B7N4P3 (I-4m2)
functional: SCAN+rVV10
V/N: 8.1 Å3/atom